First-principles data

HfO<sub>2</sub>/SiO<sub>2</sub> bilayer on (001) silicon, O atom (bonded to 2 Si at 1.60 to 1.70 Å with an angle of 152°; 2.3 Å from the defect's centre; 1.0 Å into the amorphous SiO2 from the Si/SiO2 interface at the channel's upper face) at interstitial H (charge -1; 0.9 Å into the amorphous SiO2 from the Si/SiO2 interface at the channel's upper face) in a stack by r2SCAN ΔSCF on HSE06 geometries (remark: atoms' shifts narrowly missed their lab check; one small model of the interface) → E<sub>B</sub>(O 1s, with defect) − E<sub>B</sub>(O 1s, same atom without defect) -1.04 eV
6-cation-layer brookite TiO<sub>2</sub>(100) slab in vacuum, Miller indices referred to a 9.2 × 5.4 × 5.1 Å cell, 3 HF adsorbed per 28 Å² surface cell on each side by HSE06 on r2SCAN+rVV10 geometries (remark: not checked against measurements; these methods wrongly put other TiO2 phases below rutile) → ΔE vs. bulk rutile (P42/mnm) + free HF at 0 K -340.9 meV per cation, parent-crystal energy referenced to the bulk P42/mnm rutile phase -41.7 meV per cation
vacant O site near the boundary between Al<sub>2</sub>O<sub>3</sub> and GaN(0001), 0.8 Å into the amorphous Al2O3 from interface 1, the Ga face, (0001), of GaN against Al2O3, total charge +1, reaction: H in the O vacancy → the vacancy + H on a nearby anion by HSE06 + transition-state theory with a kT/h prefactor (remark: one path at one site in one model; not checked against measurements) → log10(k<sub>f</sub>/s⁻¹) with zero-point energy correction at 125 °C -16.9, log10(k<sub>f</sub>/s⁻¹) with zero-point energy correction at 400 °C -4.5
AlFI(ads) → AlF(ads) + I(ads) on IrAl(110) with mixed Al/Ir termination by RPBE//rev-vdW-DF2 (remark: this method puts whole depositions too far uphill) → reaction energy at infinite separation of the adsorbed species -0.45 eV
nickel disilicide (Fm-3m), suspended (110)-oriented film, 0.38 nm in thickness,, 2 monolayers by DFT-r2SCAN (remark: not checked against measurements) → formation energy per atom relative to the parent bulk crystal at 0 K 0.581 eV/atom, surface excess energy based on nominal area at 0 K 1.36 J/m^2
anion-substituted WZ Al<sub>0.75</sub>Sc<sub>0.25</sub>N ([P] = 8.33% of anions), 0 GPa, Al<sub>36</sub>Sc<sub>12</sub>P<sub>4</sub>N<sub>44</sub> quasirandom supercell, single configuration by DFT-r2SCAN (remark: not checked against measurements) → lattice constant a 3.294 Å, lattice constant c 5.050 Å
amorphous indium gallium zinc oxide with an atomic ratio of In:Ga:Zn = 1:1:4, O atom (bonded to 1 Ga and 2 Zn; 3.66 Å from the defect) at interstitial H (charge -1; as a hydroxyl; nearest metals Ga at 2.5 Å, Zn at 2.7 Å, In at 2.8 Å, Ga at 3.4 Å and Zn at 3.6 Å) by HSE06 on r2SCAN geometries (remark: such values missed their lab check; a learned potential made the glass; metals trap two of the electrons, and in HSE06 such forms are almost never as stable as charge +1; includes a lasting rearrangement of the glass) → C_Q(¹⁷O) 5.49 MHz
corundum (aluminium oxide), Be interstitial defect, in the lowest-energy configuration along its migration path by DFT-HSE06 (remark: not checked against measurements) → charge-state +2 relaxation volume, Fermi level pinned to the valence band edge 4.8 Å3, trace of the relaxation volume tensor for q = +2, E<sub>F</sub> at the CBM 21.2 Å3
low-density amorphous structure of InGaZnO<sub>4</sub> at 4.75 grams per cubic centimetre, In atom (bonded to 5 O; 2.63 Å from the defect) at interstitial H (charge +1; as a hydroxyl; nearest metals In at 2.6 Å, In at 2.7 Å, Zn at 3.0 Å, Zn at 3.6 Å and Zn at 3.8 Å) by DFT-r2SCAN (remark: such values missed their lab check, which had only other elements; a learned potential made the glass) → ¹¹⁵In quadrupolar coupling constant C_Q 322 MHz, electric-field-gradient (EFG) asymmetry η 0.62
magnesium monoxide, Pb dopant on a Mg site, uncharged defects, concentration 1×10^20 cm^-3 by HSE06 (partly with r2SCAN force constants) + T-matrix and Boltzmann transport (remark: the same calculation in r2SCAN missed its lab check) → mean rate of pure mass-difference scattering of phonons by defects at 2 THz 15 ns⁻¹, mean rate of pure mass-difference scattering of phonons by defects at 3 THz 690 ns⁻¹, mean rate of pure mass-difference scattering of phonons by defects at 4 THz 150 ns⁻¹, mean rate of pure mass-difference scattering of phonons by defects at 6 THz 44 ns⁻¹, mean rate of pure mass-difference scattering of phonons by defects at 8 THz 26 ns⁻¹, mean rate of pure mass-difference scattering of phonons by defects at 12 THz 22 ns⁻¹
the reaction CH3CCH2* → CH2CCH2* + H* on Co(0001) by harmonic transition-state theory on optB88-vdW//rev-vdW-DF2 (remark: the same calculation in rev-vdW-DF2 missed its lab check on barriers) → lg(k<sub>fwd</sub>/s⁻¹) at 200 °C 7.7, lg(k<sub>fwd</sub>/s⁻¹) at 300 °C 8.6, lg(k<sub>fwd</sub>/s⁻¹) at 400 °C 9.3
gaseous AlMe(OEt), name: ethoxo(methyl)aluminium by ωB97X-D3(BJ) → ZPE 2.885 eV
interstitial hydrogen in an m-HfO<sub>2</sub>(001) stack contacted on both sides by TaC(001) electrodes, distance to the outermost electrode plane 1.9 Å, interface 1, sheet density 7.5×10¹³ cm⁻² by DFT-PBEsol (remark: one site in one model) → Bader electron transfer from the defect to the electrode -0.40, Bader charge on H -0.52 e
α-quartz SiO2 (P3221), Pt on Si's site, net spin 2 μB at charge 0 and 1 μB at charge -1 by HISS (remark: such barriers missed their lab check, and real ones can be far lower) → Marcus barrier for hole capture in charge state -1 1.69 eV
bare GaAs(111)B surface in its (2×2) phase, reaction PH3(g) → PH2* + H* (dissociative adsorption) at two atoms of one trimer (bare As and bare As), in-plane supercell area 1.66 nm² by r2SCAN+rVV10 → R(P-As) in the transition-state geometry, new bond 2.68 Å, R(H-As) in the transition-state geometry, new bond 2.88 Å, d(P–H) at the TS (bond cleaved) 1.41 Å, lower bound on the imaginary frequency of the transition state 295 cm^-1
dissociative electron attachment to gas-phase Sc(OH)<sub>3</sub> producing Sc(OH)<sub>2</sub>⁻ and OH by r2SCAN-D4//ωB97X-D3(BJ) (remark: not checked against measurements) → 0 K thermochemical threshold energy 4.86 eV
Pt (Fm-3m), P on Pt's site at the intrinsic stacking fault on (111) by DFT-r2SCAN (remark: this method missed its lab check; a lower structure may be missing; may be too low, as whole planes slid) → change in fault energy per 1% of sites, estimated for a dilute random solid solution -97.7 mJ/m²
cluster of 4 Cu atoms on the clean β-Mo<sub>2</sub>N(001) surface, unreacted adsorbed state by r2SCAN+rVV10 (remark: this method missed its lab check; the slab's magnetism may be an artefact; the heaped form may be barely stable, or a saddle) → energy of the heaped or upright form less the flat-lying form 1.59 eV
initially clean monoclinic HfO<sub>2</sub>(-111) with 0.8 O per nm² each replaced by 2 F, reaction O(surface) + 2 HF(g) → 2 F(surface) + H2O(g), 1.31 nm² slab cell by rev-vdW-DF2//r2SCAN+rVV10 (remark: not checked against measurements) → coverage-averaged reaction energy, 0 → this coverage -2.37 eV
amorphous indium gallium zinc oxide with an atomic ratio of In:Ga:Zn = 2:2:1, Zn atom (bonded to 4 O at 1.87 to 2.35 Å), no defects, quench #2 by r2SCAN with semicore states (remark: such values missed their lab check; a learned potential made the glass; the sign means little, as η is near 1) → QCC C_Q for Zn-67 34.2 MHz
tetragonal (P42/nmc) HfO2 with Sc on 6.25% of the cation sites and compensating vacancies on 1.56% of the O sites, clamped to the polar phase's (111) plane at -1% biaxial strain, in its own lowest orientation, one quasi-random Hf30Sc2O63 cell by r2SCAN+rVV10 (remark: the tetragonal cell is distorted, and is tetragonal only on average) → ECN(Sc) 6.0, mean bond length around Sc 2.138 Å, ECN(Hf) 6.6, mean bond length around Hf 2.131 Å, ECN(O) 3.4, mean bond length around O 2.132 Å
hydroxylated rutile SnO2(110), with 4.7 terminal OH and 4.7 bridging OH per nm², reaction O-H* + MoO2Cl2 → O-MoO2Cl* + HCl (first ligand exchange), 1.29 nm² cell by r2SCAN+rVV10 (remark: sensitive to the slab's thickness) → net charge of the reacting Mo atom from Bader analysis of the transition state 2.60 e, net charge of the reacting Cl atom from Bader analysis of the transition state -0.40 e
amorphous SiOCN with 11 at.% H (Si<sub>40</sub>O<sub>40</sub>N<sub>18</sub>C<sub>10</sub>H<sub>14</sub> model), reaction Si-O + H2 → Si-H + H-O of one molecule with one Si-O bond, at a representative 1.63 Å Si–O bond, attacked Si coordinated by 2 O, 1 N and 1 C, leaving O by 2 Si, Si–O–Si angle 126° by PBE0-D3(BJ) on r2SCAN+rVV10 geometries (remark: the glass is a bond-switching model; the attacked bond doesn't fully break) → calculated transition-state band gap at Γ 6.34 eV, calculated product-state energy gap of the cell at the Gamma point 6.07 eV
rock-salt ZnO doped with 66.7 at.% Mg (cation basis), 0 GPa, Mg<sub>32</sub>Zn<sub>16</sub>O<sub>48</sub> quasirandom supercell, single configuration by DFT-PBEsol (remark: not checked against measurements) → lattice constant a 4.232 Å